First-principles data

crystal  space group  case  functional  density of states within about 0.2 eV of the Fermi level [states/eV per atom]
trigonal SnTiS2Te2  P3m1  on the lattice of ZrSnS2Te2  HSE12s  0.104